Simulation summary

intermediate formed when Sn(CH$_3$)Cl undergoes gas-phase ligand exchange with Al(CH$_3$)$_3$ to yield Sn(CH$_3$)$_2$ and Al(CH$_3$)$_2$Cl, total spin 0, having both the existing and the new bonds; ωB97X-D3(BJ); Sn-Cl internuclear distance for the bond broken in going from reactants to products 2.60 Å; MBO of the Sn–Cl bond that breaks in the reaction 0.48; Al-C internuclear distance for the bond broken in going from reactants to products 2.12 Å; MBO of the Al–C bond that breaks in the reaction 0.60; distance between the Sn and C atoms that become bonded in the reaction 2.45 Å; Sn–C Mayer BO (bond made in the reaction) 0.53
1L CuAlP$_2$Se$_6$ (CuInP$_2$S$_6$ prototype), P up, relaxed from a polar starting geometry; r2SCAN+rVV10 (remark: not checked against measurements; another form is lower than the polar one); height difference h between the uppermost and lowermost atomic planes 3.38 Å; out-of-plane polarization P_2D (positive upward) 4.56 pC/m; electrostatic potential offset of the upper vacuum from the lower vacuum 0.515 V